First-principles data

| compound | system | theory | remark | result |
|---|---|---|---|---|
| splitting of surface-bound HI into hydrogen and iodine adatoms on the (111) face of iridium precovered with 7.8 chlorine atoms per square nanometer | 1.03 nm² cell | RPBE//rev-vdW-DF2 | the layer rearranges into a higher form than its reference, and a lower one may exist; the search may have missed a lower arrangement of the layer | ETS − E(separately adsorbed products) 0.96 eV |
| reaction H₂* → 2 H* on N(CH₃)₂-precovered (3.0 nm⁻²), Al/Rh-terminated RhAl(110) | 1.01 nm² cell | r2SCAN+rVV10//rev-vdW-DF2 | the same calculation in rev-vdW-DF2 missed its lab check on clean surfaces' barriers; the top lies below the separated reactants or products | ETS − E(separately adsorbed products) 0.71 eV; ETS − E(gas-phase reactant) -0.50 eV; ΔΔE_TS (covered − clean, each vs. gas phase) 0.22 eV |
| dissociation of adsorbed SiH₃CH₃ into adsorbed CH₃ and SiH₃ on Si-terminated Mo₃Si(110) with 7.4 preadsorbed Br atoms per nm² | 1.35 nm² cell | RPBE//rev-vdW-DF2 | the layer rearranges into a higher form than its reference, and a lower one may exist; an adsorbed state may be short-lived; the top lies below the separated reactants or products | ETS − E(separately adsorbed products) -0.08 eV |
| SiH₂I₂* → SiHI₂* + H* on NiSi(111) (Ni/Si-terminated) with 0.6 nm⁻² of preadsorbed 1,4-diisopropyl-1,4-diazabutadiene | 1.54 nm² cell, iPr-dad: 1,4-diisopropyl-1,4-diazabutadiene | RPBE//rev-vdW-DF2 | a lower path, on which other bonds change too, may exist; further bonds break past the saddle | ETS − E(separately adsorbed products) 1.67 eV; ETS − E(gas-phase reactant) 0.67 eV |